At the LAK on r2SCAN geometries level, an O atom (bonded to 4 Zn; 1.91 Å from the defect) at an O vacancy (charge +2; the missing O was bonded to 4 Zn; nearest metals Zn at 1.7 Å, Zn at 2.1 Å, Zn at 2.9 Å, Zn at 2.9 Å and Zn at 3.0 Å) in a-InZnO (In:Zn = 1:5) (remark: such values missed their lab check; a learned potential made the glass) shows a ¹⁷O NMR quadrupolar coupling parameter C_Q of 2.12 MHz. According to harmonic transition-state theory on RPBE//rev-vdW-DF2, CH2NH(ads) → CH2N(ads) + H(ads) on Si-terminated NbSi2(10-12) (remark: the surface itself rearranges) has a log10 k_fwd (s⁻¹) at 200 °C of 4.4, a log10 k_fwd (s⁻¹) at 300 °C of 6.0, a log10 k_fwd (s⁻¹) at 400 °C of 7.1, a log10 of the site-normalized backward rate constant in s⁻¹ at unit coverages, 300 °C of 2.7 and a log10 of the reactive sticking coefficient at 300 °C of -2.7. At the r2SCAN+rVV10 level, an unsupported (101) nanosheet comprising 8 cationic layers of orthorhombic Pca21-Hf0.5Zr0.5O2 (polar axis [001], Hf planes alternating with Zr planes, NH-for-O substitution at a coverage of 3 per 37 Å² on each surface) (remark: not checked against measurements; it may have no barrier to the lower form; only metastable) shows an average bond length of 3-fold coordinated O at the positive polar surface of 2.09 Å and an average net atomic charge (Bader) of oxygen with 3 cation neighbors at the polarization's positive face of -1.32 e. At the transition-state theory on rev-vdW-DF2//r2SCAN+rVV10 level, the reaction O-[C4H12NSi]* + HfCp2Cl2 → O-Hf(C5H5)2Cl* + [C4H12NSi]Cl (HfCp2Cl2 = dichlorobis(cyclopentadienyl)hafnium) at a full inhibitor layer of bis(dimethylamino)dimethylsilane (bound by SiMe2(NMe2)2 + H* → SiC4H12N* + C2H7N; 2.1 per nm²), less one molecule per cell, on amorphous SiO2 with 4.1 OH/nm² (1.45 nm² periodic slab, gas held at 10 Pa) (remark: not checked against measurements; a spectator ligand has slipped on or left its metal; one patch of a glass that a learned potential made; the reference layer relaxed to a lower form; the slab has a lower form; with estimated vibrations) shows a log10[k(250 °C)/s⁻¹] for the adsorbed precursor state reacting of -16.3. At the r²SCAN level, InGaZnO4 (R3m) with Ti on 6.25% of the In sites (7.7×10²⁰ cm⁻³) (crystal with Ga and Zn in separate layers, periodic array of neutral dopants, at the undoped r2SCAN lattice, no spin-orbit coupling) (remark: not checked against measurements; one dopant per cell can't show mixed charge states) shows a free-electron density normalized to the dopant density (n/N_dop) of 1. According to r²SCAN, an O atom (bonded to 2 In and 1 Ga at 1.85 to 2.17 Å) in InGaZnO4 (amorphous, quench rate = 3 K/ps) (quenched, defect-free, sample ID 2) (remark: such values missed their lab check; a learned potential made the glass) has a ¹⁷O NMR quadrupolar coupling parameter C_Q of 4.17 MHz and a η (EFG) of 0.34. According to r2SCAN+rVV10, the reaction MoO2Cl2 → MoO2Cl* + Cl* (dissociative adsorption) on bare Ag(111) (1.15 nm² cell) has a zero-point energy correction to the adsorption energy before reaction of -0.01 eV and a difference in zero-point energy between the product and the separated reactants (product minus reactants) of -0.02 eV. According to r2SCAN+rVV10, MoOCl4 adsorbed on clean (001) surface of C54-TiSi2 (1.57 nm² supercell) (remark: not checked against measurements; a lower, reacted state exists; the slab has a lower form) has an E_ads of the molecule (negative = bound) of -6.88 eV. According to DFT-LDA, a MgO/BeO superlattice (rock salt, (110) orientation) (5/1 cation-layer stacking, stress-free) (remark: not checked against measurements) has an E − [0.833 E(rs-MgO) + 0.167 E(wz-BeO)] of 176.8 meV per formula unit. At the rev-vdW-DF2 level, NH3 on Cp-precovered Ru(0001) (1.9 Cp/nm²) (surface cell area 1.59 nm²) (remark: this method missed its lab check on clean surfaces; the clean surface's cell may differ in width) shows an E_ads − E_ads(clean surface), positive if weaker of 0.37 eV. According to r2SCAN+rVV10, a free-standing rutile (P42/mnm) SnO2(100) slab with 6 cation layers (ε∥ = -2% (biaxial), no surface passivation) (remark: not checked against measurements) has an in-plane σ_bulk parallel to the 3.14 Å cell edge at the same strain (σ > 0 in tension) of -8.08 GPa, a bulk in-plane stress normal to the 3.14 Å cell axis at the film's strain (negative if compressive) of -3.23 GPa, an in-plane shear stress along the 3.14 Å cell axis (absolute value, bulk reference at the same strain) of 0.01 GPa, a diagonal component of the surface stress tensor along the 3.14 Å cell edge (tension positive) of 4.84 N/m, a surface stress in the in-plane direction orthogonal to the 3.14 Å edge of the surface cell (positive values tensile) of 0.43 N/m and a magnitude of the surface stress fxy (x along the 3.14 Å cell edge) of 0.00 N/m. At the rev-vdW-DF2 level, SiH2Cl2(ads) on (Co,Si)-terminated CoSi(100) with preadsorbed Co (20.5 nm⁻²) (surface cell area 1.17 nm²) (remark: this method missed its lab check on clean surfaces; it may split as it lands) shows an energy of adsorption (negative = exothermic) of -0.67 eV. According to PBEsol on r2SCAN geometries, glide by [1-10] on the (001) slip plane of TaP (space group I41md) (glide plane in the 1.90 Å interlayer gap) (remark: not checked against measurements) has an unstable stacking-fault energy, relaxed only along the normal of 1919 mJ/m². According to PBEsol + Boltzmann transport, Ni2CaSi2 (space group I4/mmm) (remark: the same calculation in r2SCAN missed its lab check) has an a-axis phonon-limited resistivity at 295 K of 12.9 μΩ cm, a ρc(295 K), phonon-limited of 11.4 μΩ cm and an orientationally averaged phonon-limited resistivity at 295 K of 12.4 μΩ cm. According to ωB97M-V/SMD//B3LYP-D4 with 12 explicit outer waters, the aqueous equilibrium [PtCl3(H2O)]⁻ + Cl⁻ ⇌ [PtCl4]²⁻ + H2O (remark: this method missed its lab check; the method's mean absolute error on like measurements is 1.8 log units) has a log stability constant (log₁₀ K) at 25 °C of -0.5 and a standard molar Gibbs energy of reaction at 25 °C of 2.9 kJ/mol. At the rev-vdW-DF2 level, MoO2(acac)2 adsorbed on Mo(110) precovered with 3.4 C2H5 per nm² (1.75 nm² cell, acac: acetylacetonate) shows a sum of net atomic Bader charges over the adsorbate of -2.71 e, a work function shift upon adsorption of -0.22 eV and a largest harmonic frequency of the adsorbed species of 3096 cm^-1. At the r2SCAN+rVV10 level, the reaction BuPO3H2 → C4H10O3P* + H* (by C-H scission; BuPO3H2 = butylphosphonic acid) on bare Co(0001) (1.47 nm² cell) shows a C–H separation at the saddle point for the bond that breaks of 1.58 Å and a lower bound on the imaginary frequency of the transition state of 986 cm^-1. According to ωB97M-V/SMD//B3LYP-D4 with no outer waters, [In(C6H8N3O2)(H2O)3]²⁺ dissolved in water (octahedral, singlet, ligand bound by 1 amine N, 1 carboxyl O and 1 ring N, protonated at ring N; ligand, in any protonation state: L-histidinate) has an In–O(carboxyl) Wiberg bond index of 0.36, a Wiberg bond order of the In–N(ring) bond of 0.41, an In–N(amine) Wiberg bond index of 0.36, a smallest WBI between In and a coordinated water molecule of 0.30 and a max Wiberg BO for In–aqua bonds of 0.31. At the r2SCAN+rVV10 level, near-interfacial V_O in an amorphous HfO2/In3GaZn2O8 bilayer, both layers amorphous (0.5 Å into the amorphous In3GaZn2O8 from interface 2, total charge 0, reaction: the O vacancy + H2 → 2 H on its cations) (remark: one path at one site in one model; may include a change elsewhere in the stack; not checked against measurements) shows a ΔEFS vs. neutral site + H2(g) of 0.47 eV. According to harmonic free energies on optB88-vdW//rev-vdW-DF2, F-covered CoSi2(110) surface with Co/Si termination (atomic F adlayer) (surface cell area 1.21 nm²) (remark: not checked against measurements; rough, and ignores reactions; a lower bound, as no denser layer was counted) has an equilibrium areal density of the adsorbate at 200 °C and a F2 pressure of 10 Pa of 17.3 per nm², an equilibrium areal density of the adsorbate at 300 °C and a F2 pressure of 10 Pa of 17.3 per nm² and an equilibrium areal density of the adsorbate at 400 °C and a F2 pressure of 10 Pa of 17.3 per nm². According to rev-vdW-DF2, an adlayer of atomic Si on Ni/Si-terminated NiSi(010) (axes b < a < c) (1.16 nm² cell) (remark: at best metastable in rev-vdW-DF2) has a φ (coverage 15.6 nm⁻²) of 4.47 eV, a layer-averaged Bader charge of the adsorbates at a surface density of 15.6 nm⁻² of 0.06 e, a φ (coverage 17.3 nm⁻²) of 4.55 eV and a layer-averaged Bader charge of the adsorbates at a surface density of 17.3 nm⁻² of 0.07 e. At the transition-state theory on ωB97M-V//r2SCAN+rVV10 level, the reaction N-H* + TiBr4 → N-TiBr3* + HBr on amorphous Si3N4 with 4.3 NH2 and 4.3 NH per nm² (1.16 nm² cell, gas at 10 Pa) (remark: r2SCAN+rVV10 missed its lab check on sticking probabilities; its edge-sharing tetrahedra may be unusually reactive; one patch of a glass that a learned potential made; the adsorbed by-product has given its proton to another atom; the saddle may be that of another motion; the slab has a lower form) shows a log kb (base 10, backward reaction, s⁻¹) at 250 °C of 7.0. According to ωB97X-D3(BJ), gaseous LuH2 (name: lutetium dihydride) has a Lu–H distance (center to ligand) of 1.930 Å and an angle H-Lu-H of 119 degrees. According to LAK with a full core hole on r2SCAN geometries, an O atom (neighbours Ga at 1.77 Å (which has 4 O), Ga at 1.80 Å (5 O)) in a-Ga2O3 (no defects, quench #4, broadening = 1 eV, energy calibrated to expt. ZnO peak) (remark: such values missed their lab check; a learned potential made the glass) has an O K-edge absorption onset at a cross section of 0.25 Mb of 531.91 eV, a spectral centroid Ec of the oxygen K-edge absorption in the range 528 to 548 eV of 538.75 eV, a position of the 1st of 3 absorption peaks at the O K edge of 533.6 eV, an O K-edge XAS peak position (peak 2 of 3) of 539.5 eV and a photon energy at the 3rd of 3 O K-edge absorption maxima of 544.2 eV.